First-principles data

* a-InGaZnO (In:Ga:Zn = 1:1:4), O atom (bonded to 1 In and 3 Zn; to 2 In and 2 Zn without the defect; 2.72 Å from the defect) at an O vacancy (charge +2; the missing O was bonded to 4 Zn; nearest metals Zn at 1.9 Å, Zn at 2.0 Å, Zn at 2.2 Å, Zn at 2.5 Å and Zn at 3.4 Å): HSE06 on r2SCAN geometries (remark: such values missed their lab check; a learned potential made the glass; includes a lasting rearrangement of the glass) ¹⁷O C_Q 3.13 MHz
* Ga-Zn-O in the amorphous phase (Ga:Zn at. ratio 1:1), O atom (bonded to 1 Ga and 3 Zn; 2.67 Å from the defect) at an O vacancy with one H 2.2 Å away (charge -1; as H on metal; the missing O was bonded to 2 Ga and 2 Zn; the metals nearest to the vacant site are Ga at 1.4 Å, Ga at 1.6 Å, Zn at 2.1 Å, Zn at 2.6 Å and Zn at 2.7 Å): LAK on r2SCAN geometries (remark: such values missed their lab check; a learned potential made the glass; metals trap two of the electrons) ¹⁷O C_Q 2.42 MHz
* In-Zn-O in the amorphous phase (In:Zn at. ratio 1:2), O atom (bonded to 1 In and 3 Zn; 3.32 Å from the defect) at interstitial H (charge -1; as a hydroxyl; nearest metals Zn at 2.2 Å, Zn at 2.5 Å, Zn at 2.6 Å, In at 2.8 Å and In at 2.9 Å): r²SCAN (remark: such values missed their lab check; a learned potential made the glass; it may ionize in a larger cell; metals trap two of the electrons, and in HSE06 such forms are almost never as stable as charge +1; the sign means little, as η is near 1) ¹⁷O C_Q -1.97 MHz, quadrupole asymmetry parameter η 0.94
* a-InGaZnO (In:Ga:Zn = 1:4:1), O atom (bonded to 3 Ga; 2.90 Å from the defect) at an O vacancy (charge 0; the missing O was bonded to 3 Ga; nearest metals Ga at 1.5 Å, Ga at 1.7 Å, Ga at 2.5 Å, Ga at 3.3 Å and Ga at 3.5 Å): LAK on r2SCAN geometries (remark: such values missed their lab check; a learned potential made the glass) ¹⁷O C_Q 4.25 MHz
* a-InGaZnO4 cooled at a rate of 3 × 10¹² K/s, O atom (bonded to 2 Ga and 2 Zn; 3.06 Å from the defect) at an O vacancy with one H 2.2 Å away (charge -1; as H on metal; the missing O was bonded to 2 Ga and 1 Zn; the metals nearest to the vacant site are Ga at 1.6 Å, Ga at 1.6 Å, Zn at 2.1 Å, Ga at 3.2 Å and Zn at 3.4 Å): LAK on r2SCAN geometries (remark: such values missed their lab check; a learned potential made the glass; metals trap two of the electrons, and in HSE06 such forms are almost never as stable as charge +1) ¹⁷O C_Q 2.87 MHz
* In-Zn-O in the amorphous phase (In:Zn at. ratio 1:5), O atom (bonded to 3 Zn; 2.81 Å from the defect) at an O vacancy holding one H (charge +1; as H on metal; the missing O was bonded to 4 Zn; nearest metals Zn at 1.9 Å, Zn at 2.0 Å, Zn at 2.1 Å, Zn at 2.1 Å and Zn at 3.5 Å): LAK on r2SCAN geometries (remark: such values missed their lab check; a learned potential made the glass) ¹⁷O C_Q 4.22 MHz
* In-Ga-O in the amorphous phase (In:Ga at. ratio 1:5), O atom (bonded to 1 In and 2 Ga at 1.83 to 2.12 Å), pristine structure from quench run 4: r²SCAN (remark: such values missed their lab check; a learned potential made the glass) ¹⁷O C_Q 5.22 MHz, quadrupole asymmetry parameter η 0.27
* Ga-Zn-O in the amorphous phase (Ga:Zn at. ratio 1:5), O atom (bonded to 2 Ga and 1 Zn at 1.84 to 1.94 Å), pristine structure from quench run 7: HSE06 on r2SCAN geometries (remark: such values missed their lab check; a learned potential made the glass) ¹⁷O C_Q 5.65 MHz
* Ga-Zn-O in the amorphous phase (Ga:Zn at. ratio 1:2), O atom (bonded to 2 Ga and 1 Zn; 3.25 Å from the defect) at an O vacancy with one H 3.9 Å away (charge -1; as H on metal; the missing O was bonded to 4 Zn; the metals nearest to the vacant site are Zn at 1.6 Å, Zn at 1.8 Å, Zn at 1.9 Å, Zn at 2.1 Å and Zn at 2.9 Å): HSE06 on r2SCAN geometries (remark: such values missed their lab check; a learned potential made the glass; it may ionize in a larger cell; metals trap two of the electrons, and in HSE06 such forms are almost never as stable as charge +1) ¹⁷O C_Q 5.36 MHz
* a-InGaZnO (In:Ga:Zn = 2:1:3), O atom (bonded to 2 In and 2 Zn at 1.91 to 2.19 Å), pristine structure from quench run 5: r²SCAN (remark: such values missed their lab check; a learned potential made the glass) ¹⁷O C_Q -2.92 MHz, quadrupole asymmetry parameter η 0.86
* amorphous In-Ga oxide (In:Ga = 1:1), O atom (bonded to 2 In and 1 Ga; 2.90 Å from the defect) at an O vacancy holding one H (charge +1; as H on metal; the missing O was bonded to 2 In and 2 Ga; nearest metals Ga at 2.1 Å, In at 2.2 Å, Ga at 2.4 Å, In at 2.9 Å and In at 3.4 Å): HSE06 on r2SCAN geometries (remark: such values missed their lab check; a learned potential made the glass; the structure isn't a minimum in HSE06) ¹⁷O C_Q 6.07 MHz
* a-InGaZnO (In:Ga:Zn = 1:1:2), O atom (bonded to 2 In and 2 Zn; 2.90 Å from the defect) at an O vacancy holding one H (charge +1; as H on metal; the missing O was bonded to 2 In and 2 Zn; nearest metals Zn at 1.7 Å, In at 2.2 Å, In at 2.5 Å, Zn at 2.7 Å and Ga at 3.2 Å): r²SCAN (remark: such values missed their lab check; a learned potential made the glass) ¹⁷O C_Q 2.41 MHz, quadrupole asymmetry parameter η 0.72
* a-InGaZnO (In:Ga:Zn = 1:3:6), O atom (bonded to 1 In and 2 Ga; 3.93 Å from the defect) at interstitial H (charge +1; as a hydroxyl; nearest metals Zn at 2.2 Å, Zn at 2.4 Å, Ga at 2.4 Å, In at 2.7 Å and Zn at 2.8 Å): LAK on r2SCAN geometries (remark: such values missed their lab check; a learned potential made the glass) ¹⁷O C_Q 4.88 MHz
* In-Ga-O in the amorphous phase (In:Ga at. ratio 1:2), O atom (bonded to 1 In and 2 Ga at 1.86 to 2.13 Å), pristine structure from quench run 4: r²SCAN (remark: such values missed their lab check; a learned potential made the glass; the sign means little, as η is near 1) ¹⁷O C_Q -3.57 MHz, quadrupole asymmetry parameter η 0.90
* a-InGaZnO (In:Ga:Zn = 5:1:3), O atom (bonded to 3 In; to 4 In without the defect; 3.39 Å from the defect) at interstitial H (charge +1; as a hydroxyl; nearest metals Ga at 2.3 Å, In at 2.5 Å, Ga at 2.8 Å, In at 2.9 Å and Zn at 3.0 Å): LAK on r2SCAN geometries (remark: such values missed their lab check; a learned potential made the glass; includes a lasting rearrangement of the glass) ¹⁷O C_Q 4.03 MHz
* a-InGaZnO (In:Ga:Zn = 2:1:1), O atom (bonded to 2 In and 1 Ga; 3.75 Å from the defect) at an O vacancy holding one H (charge -1; as H on metal; the missing O was bonded to 2 In and 1 Ga; nearest metals In at 2.0 Å, In at 2.1 Å, Ga at 2.1 Å, Zn at 2.7 Å and Zn at 3.2 Å): LAK on r2SCAN geometries (remark: such values missed their lab check; a learned potential made the glass; it may ionize in a larger cell; metals trap two of the electrons, and in HSE06 such forms are almost never as stable as charge +1) ¹⁷O C_Q 4.63 MHz
* Ga-Zn-O in the amorphous phase (Ga:Zn at. ratio 5:1), O atom (bonded to 3 Ga; 2.94 Å from the defect) at an O vacancy with two H 2.7 and 4.2 Å away (charge +2; as one H on metal and a hydroxyl; the missing O was bonded to 3 Ga; the metals nearest to the vacant site are Ga at 2.0 Å, Ga at 2.1 Å, Ga at 2.4 Å, Ga at 2.8 Å and Ga at 3.4 Å): r²SCAN (remark: such values missed their lab check; a learned potential made the glass) ¹⁷O C_Q 5.47 MHz, quadrupole asymmetry parameter η 0.45
* In-Zn-O in the amorphous phase (In:Zn at. ratio 2:1), O atom (bonded to 3 In and 1 Zn; 3.16 Å from the defect) at an O vacancy holding one H (charge -1; as H on metal; the missing O was bonded to 2 In and 1 Zn; nearest metals In at 1.4 Å, In at 2.0 Å, Zn at 3.1 Å, Zn at 3.2 Å and In at 3.7 Å): r²SCAN (remark: such values missed their lab check; a learned potential made the glass; metals trap two of the electrons, and in HSE06 such forms are almost never as stable as charge +1; includes a lasting rearrangement of the glass) ¹⁷O C_Q 2.28 MHz, quadrupole asymmetry parameter η 0.27
* In-Zn-O in the amorphous phase (In:Zn at. ratio 5:1), O atom (bonded to 3 In and 1 Zn; 3.60 Å from the defect) at interstitial H (charge -1; as a hydroxyl; nearest metals Zn at 2.2 Å, In at 2.4 Å, In at 2.5 Å, In at 2.7 Å and In at 3.1 Å): r²SCAN (remark: such values missed their lab check; a learned potential made the glass; the structure isn't a minimum in HSE06; it may ionize in a larger cell; metals trap two of the electrons, and in HSE06 such forms are almost never as stable as charge +1; includes a lasting rearrangement of the glass) ¹⁷O C_Q 2.75 MHz, quadrupole asymmetry parameter η 0.78
* a-InGaZnO (In:Ga:Zn = 2:1:2), O atom (bonded to 2 Ga and 1 Zn; 2.60 Å from the defect) at interstitial H (charge -1; as H on metal; nearest metals Ga at 1.7 Å, In at 1.8 Å, Zn at 3.0 Å, In at 3.0 Å and Zn at 3.1 Å): r²SCAN (remark: such values missed their lab check; a learned potential made the glass; usually not the lowest form at this charge; includes a lasting rearrangement of the glass) ¹⁷O C_Q 4.34 MHz, quadrupole asymmetry parameter η 0.72
* a-InGaZnO (In:Ga:Zn = 3:2:1), O atom (bonded to 2 In, 1 Ga and 1 Zn; 3.88 Å from the defect) at an O vacancy holding two H (charge +2; as one H on metal and a hydroxyl; the missing O was bonded to 2 In, 1 Ga and 1 Zn; nearest metals Zn at 1.8 Å, Ga at 1.9 Å, In at 2.8 Å, In at 2.8 Å and In at 3.2 Å): HSE06 on r2SCAN geometries (remark: such values missed their lab check; a learned potential made the glass) ¹⁷O C_Q 2.71 MHz
* amorphous In-Ga-Zn oxide (In:Ga:Zn = 10:1:1), O atom (bonded to 4 In; 3.42 Å from the defect) at interstitial H (charge -1; as H on metal; nearest metals In at 1.9 Å, In at 2.0 Å, Zn at 2.5 Å, In at 3.0 Å and In at 3.6 Å): HSE06 on r2SCAN geometries (remark: such values missed their lab check; a learned potential made the glass; usually not the lowest form at this charge; the sign means little, as η is near 1) ¹⁷O C_Q 2.77 MHz
* amorphous In-Ga-Zn oxide (In:Ga:Zn = 2:3:1), O atom (bonded to 2 In and 1 Ga at 1.92 to 2.04 Å), defect-free, quenched sample 8: r²SCAN (remark: such values missed their lab check; a learned potential made the glass) ¹⁷O C_Q 5.07 MHz, quadrupole asymmetry parameter η 0.42
* In-Ga-O in the amorphous phase (In:Ga at. ratio 3:1), O atom (bonded to 3 In and 1 Ga; 2.67 Å from the defect) at an O vacancy holding one H (charge +1; as H on metal; the missing O was bonded to 3 In and 1 Ga; nearest metals In at 2.1 Å, In at 2.1 Å, Ga at 2.4 Å, In at 2.6 Å and In at 3.6 Å): HSE06 on r2SCAN geometries (remark: such values missed their lab check; a learned potential made the glass) ¹⁷O C_Q 4.75 MHz